{"compound": "Ge5Si4C", "space_group": "Imm2", "system": "Ga substituting for Si (site 1 of 4), 1 in 20", "method": "HSE03", "average DOS within approximately ±0.4 eV of the Fermi level [states/eV per atom]": 0.086}
{"compound": "CuAu5Sn4", "space_group": "I4, No. 79", "system": "(110) surface, 17.8 Å thick layer", "method": "r²SCAN+SOC", "WF [eV]": 4.4}
{"compound": "CsPbAs", "space_group": "R3m, No. 160", "method": "SG4", "conduction-band effective mass [mₑ]": 0.30}
{"compound": "Ni2AgSn", "space_group": "Ama2, No. 40", "system": "(100) surface, 8.8 Å thick layer", "method": "rMS-RPBEl", "WF [eV]": 4.5}
{"compound": "L21 NbCo2Al", "system": "Co-site Cu, doped with 6.25% copper", "method": "PBEsol+DMFT", "max. long-lived d moment (PM state) [μB]": 0.639, "maximum instantaneous local moment of a d shell [μB]": 1.715}
{"compound": "Ba3AlN3", "space_group": "P63/m, No. 176", "system": "(0001) surface, 11.1 Å thick layer", "method": "TM", "E_vac − E_VBM [eV]": 2.8}
{"compound": "magnesium germanide", "space_group": "P-62m, No. 189", "system": "(10-10) surface, 12.3 Å thick layer", "method": "r²SCAN+SOC", "WF [eV]": 3.6}
{"compound": "BiTe2", "space_group": "C2/m", "system": "sheet, 3 layers", "method": "optB86b-vdW", "E_vac − E_CBM [eV]": 4.1}
{"compound": "Mg2Cd2SeTe3", "space_group": "C2, No. 5", "system": "neutral Mg on the Cd site (next to 4 Te), calculated in a cell of 32 atoms", "method": "DSH", "calculated max. energy gap near E_F [eV]": 2.537, "calculated E_gap (HOMO-LUMO) [eV]": 2.537}
{"compound": "Sc2Fe3Al", "space_group": "P63/mmc, No. 194", "system": "Sc-site Ta, 1/12 substitution", "method": "DFT-r2SCAN", "substitutional energy [eV]": 0.3}
{"compound": "germanium diiodide", "space_group": "P63mc, No. 186", "system": "sheet, 4 layers thick", "method": "rVV10", "E_vac − E_VBM [eV]": 6.0}
{"compound": "güggenite (MgCu2O3)", "system": "O-site C (4-fold site), 1/24 substitution", "method": "SOGGA11", "remark": "doubtful: it includes the strain energy of another functional's geometry", "substitutional energy [eV]": 4.9}
{"compound": "CsAgRuBr5Cl", "space_group": "P1, No. 1", "method": "TASK", "magnetic moment per atom [Bohr magnetons per atom]": 0.2}
{"compound": "Co5Si", "space_group": "P4/mmm, No. 123", "method": "DFT-r2SCAN", "volume per atom [Å^3/atom]": 11}
{"compound": "Au2Sb", "space_group": "P63/mmc, No. 194", "method": "DFT-r2SCAN", "volume per atom [Å^3/atom]": 22}
{"compound": "ZrTi2Nb6", "space_group": "C2/m, No. 12", "system": "(010) surface, 6.9 Å thick layer", "method": "AM05", "WF [eV]": 3.9}